{"formula": "GaAlBP3", "sg": "P3m1", "xc": "DFT-PBEsol", "conduction-band effective mass [m_e]": 0.40}
{"formula": "Ge4N4OS", "sg": "Cm, No. 8", "xc": "PBE+D2", "conduction-band effective mass [m_e]": 0.30}
{"formula": "Sr2PbTiO6", "sg": "P4/mmm, No. 123", "xc": "DFT-PBEsol", "conduction-band effective mass [m_e]": 0.21}
{"formula": "In2Ga3AlP6", "sg": "P3m1, No. 156", "xc": "DFT-PBEsol", "conduction-band effective mass [m_e]": 0.17}
{"formula": "ZnTiWO6", "sg": "Cm, No. 8", "xc": "DFT (LDA)", "remark": "doubtful", "conduction-band effective mass [m_e]": 1.50}
{"formula": "SrLaGaO4", "sg": "I4mm, No. 107", "case": "(110) in-plane biaxial strain of -1.5%", "xc": "PBE+D3", "conduction-band effective mass [m_e]": 0.68}
{"formula": "Pb2ZrTiO6", "sg": "P4/mmm, No. 123", "case": "under 12 GPa pressure", "xc": "DFT (r2SCAN)", "remark": "doubtful", "conduction-band effective mass [m_e]": 0.77}
{"formula": "SnSi5C6", "sg": "P3m1, No. 156", "case": "(0001) in-plane biaxial strain of +1.5%", "xc": "GFN1-xTB (tight binding)", "conduction-band effective mass [m_e]": 0.81}
{"formula": "LaScS3", "sg": "Pnma, No. 62", "case": "(010) in-plane biaxial strain of -1.5%", "xc": "DFT-PBEsol", "remark": "doubtful", "conduction-band effective mass [m_e]": 0.68}
{"formula": "BN", "sg": "P-6m2, No. 187", "xc": "DFT (LDA)", "conduction-band effective mass [m_e]": 0.72}
{"formula": "Hf2Si3C5", "sg": "P3m1, No. 156", "xc": "DFT-PBEsol", "conduction-band effective mass [m_e]": 0.73}
{"formula": "Li2Be2CSe", "sg": "P4mm, No. 99", "xc": "PBE+D3(BJ)", "conduction-band effective mass [m_e]": 0.71}
{"formula": "Mg3ZnO4", "sg": "Cmmm", "case": "-2.4% uniaxial strain along [010]", "xc": "PBE+D3(BJ)", "conduction-band effective mass [m_e]": 0.30}
{"formula": "Pb5Ge3O8", "sg": "Cm, No. 8", "case": "under 1 GPa pressure", "xc": "DFT (LDA)", "conduction-band effective mass [m_e]": 0.48}
{"formula": "Sr2TiSnO6", "sg": "P4/mmm, No. 123", "xc": "LAK", "remark": "doubtful", "conduction-band effective mass [m_e]": 0.71}
{"formula": "ordered Mg0.5Zn0.5O", "sg": "Cm, No. 8", "xc": "DFT (LDA)", "conduction-band effective mass [m_e]": 0.25}
{"formula": "GeO", "sg": "P4/nmm, No. 129", "xc": "rev-vdW-DF2", "conduction-band effective mass [m_e]": 0.34}
{"formula": "Al2Ga2P3As", "sg": "Pm, No. 6", "case": "+0.8% strain applied along the [100] axis", "xc": "r2SCAN+D4", "conduction-band effective mass [m_e]": 0.27}
{"formula": "MgZn2O3", "sg": "P3m1, No. 156", "case": "biaxially strained by +2.4% in the (0001) plane, cell otherwise fixed", "xc": "DFT-PBEsol", "conduction-band effective mass [m_e]": 0.21}
{"formula": "Na2GeO3", "sg": "Cmc21, No. 36", "case": "(001) in-plane biaxial strain of +1.5%", "xc": "r2SCAN+D3(BJ)", "conduction-band effective mass [m_e]": 0.43}
{"formula": "ScF3", "sg": "Pnma, No. 62", "xc": "DFT-PBE", "conduction-band effective mass [m_e]": 3.58}
{"formula": "ordered Ge0.125Si0.875C", "sg": "P3m1, No. 156", "xc": "DFT-PBEsol", "conduction-band effective mass [m_e]": 0.36}
{"formula": "ZnS", "sg": "P63mc, No. 186", "case": "(0001) in-plane biaxial strain of -0.8%", "xc": "DFT-PBEsol", "conduction-band effective mass [m_e]": 0.17, "experimental value": "unstrained ZnS (phase not stated): electron mass = 0.28 m_e (at Γ)"}
{"formula": "ordered Sc0.25In0.75N", "sg": "Cm, No. 8", "xc": "DFT (r2SCAN)", "conduction-band effective mass [m_e]": 0.15}